Calculated properties

crystal & space group & system & method & remark & result & expt. \\
\hline
In2AlTe2S2 & P3m1 & at 4.5 GPa & r2SCAN+D3(BJ) & - & computed electronic band gap 0.0 eV & - \\
Ti2V2Si3Ge & Pm & -1.2% uniaxial strain along [100] & DFT-r2SCAN & - & longest center-to-vertex distance in the Ti coordination polyhedron 2.794 Å; mean transverse strain ε$_{trans}$ 0.317 % & - \\
tetragonal HfZnCu$_2$S$_4$ & I-4 & +2% uniaxial strain along [110], other dimensions held & DFT-PBE & doubtful & direction-averaged hole mass m$_h$ (harmonic mean) 0.810 m_e & - \\
orthorhombic MoW$_5$ & Cmmm & - & DFT-r2SCAN & - & a-axis length 3.169 Å; cell length b 4.487 Å; c-axis length 13.44 Å; calculated density 17.64 g/cm³; mean nearest-neighbour (NN) spacing 2.743 Å & - \\
Cd4SbB3O10 & Cm & - & DFT-PBE & - & cell volume per atom 13 Å³/atom & - \\
rhombohedral Al$_2$O$_3$ & R3m & +2.4% uniaxial strain along [0001] & DFT-PBEsol & - & a-axis length 3.002 Å; c-axis length 17.70 Å; calculated density 3.676 g/cm³; mean nearest-neighbour (NN) spacing 1.874 Å; shortest Al–neighbor distance in the first coordination shell 1.734 Å; longest center-to-vertex distance in the Al coordination polyhedron 2.009 Å & unstrained Al2O3 (phase not stated): density = 3.99 g/cm³ (theoretical density) \\
rhombohedral ordered Ga$_{0.5}$Al$_{0.5}$P & R3m & - & DFT-PBE & - & cell volume per atom 21 Å³/atom & - \\
tetragonal Co$_6$MoTa & P4/mmm & - & TPSS & - & magnetic moment per atom 0.3 μ_B/atom & - \\
monoclinic Mn$_4$CaEuP$_4$ & P2/m & - & DFT-PBE & - & formation energy per atom -0.7 eV atom⁻¹ & - \\
rhombohedral ordered Mg$_{0.5}$Zn$_{0.5}$Lu$_2$Pd & R-3m & - & MACE-MPA-0 (machine-learned potential) & - & bulk modulus 77 GPa & - \\
orthorhombic ordered Si$_{0.5}$Ge$_{0.5}$O$_2$ & Cmmm & -1.5% biaxial strain in the (001) plane & DFT-PBEsol & - & longest center-to-vertex distance in the O coordination polyhedron 1.889 Å; lattice strain perpendicular to the (001) planes 0.915 % & - \\
defect chalcopyrite In$_2$ZnSe$_4$ & - & +1% biaxial strain in the (001) plane & PET-OMAD-S (machine-learned potential) & - & lowest ω$_{opt}$(Γ) (< 0 if imaginary) 66.75 cm⁻¹ & - \\
tetragonal Sn$_4$PbSe$_5$ & I4/mmm & -2.4% uniaxial strain along [100] & DFT-PBE & - & cell volume per atom 28 Å³/atom & - \\
hexagonal V$_2$PbBaSe$_6$ & P-6m2 & at 4 GPa & PET-OMat-S (machine-learned potential) & - & cell volume per atom 23 Å³/atom & - \\
monoclinic FeMnSb$_2$O$_6$ & Cm & - & DFT-PBE & - & formation energy per atom -1.3 eV atom⁻¹ & - \\
cubic Si$_4$GeC$_3$ & P-43m & -3% biaxial strain in the (001) plane & DFT-PBE & - & cell volume per atom 12 Å³/atom & - \\
orthorhombic NiPtCoFe & Pmmm & - & PET-OMat-S (machine-learned potential) & - & bulk modulus 178 GPa & - \\
rhombohedral In$_2$AlScO$_6$ & R3 & -3% uniaxial strain along [0001] & PBEsol0 & - & computed direct band gap 4.858 eV & - \\
8H-SiC & P6$_3$mc & +1.6% biaxial strain in the (0001) plane & PBE+D3 & - & direction-averaged hole mass m$_h$ (harmonic mean) 0.505 m_e & unstrained SiC (6H, P63mc): hole mass = 1 m_e (single overall value) \\
monoclinic ordered Si$_{0.375}$Ge$_{0.625}$ & Pm & +2% biaxial strain in the (010) plane & AM05 & doubtful: the gap is so narrow that the bands may be crossed or inverted & computed direct band gap 0.266 eV & - \\
orthorhombic VTiSi$_2$ & Pmmm & - & PET-OMat-S (machine-learned potential) & - & lowest ω$_{opt}$(Γ) (< 0 if imaginary) 59.39 cm⁻¹ & - \\
orthorhombic MoZr$_2$MnB$_8$ & Pmmm & - & DFT-PBEsol & - & magnetic moment per atom 0.3 μ_B/atom & - \\
rhombohedral MgSiO$_3$ & R32 & - & MACE-MPA-0 (machine-learned potential) & - & G$_{VRH}$ 117.1 GPa; isotropic Young's modulus in the Voigt–Reuss–Hill (VRH) scheme 295.2 GPa; single-crystal elastic constant C11 355.7 GPa; single-crystal elastic constant C12 151.5 GPa; single-crystal elastic constant C13 101.7 GPa; single-crystal elastic constant C33 426.0 GPa & MgSiO3 (enstatite, orthorhombic pyroxene): shear modulus = 75.7 GPa (298 K, isotropic average); MgSiO3 (phase not stated): Young's modulus = 90 GPa (ceramic) \\
LiMgZnMn3O8 & R3m & -0.75% biaxial strain in the (0001) plane & DFT-PBEsol & - & a-axis length 5.674 Å; c-axis length 14.57 Å; calculated density 4.775 g/cm³; mean nearest-neighbour (NN) spacing 1.910 Å; shortest Mg–neighbor distance in the first coordination shell 2.025 Å; longest center-to-vertex distance in the Mg coordination polyhedron 2.034 Å & - \\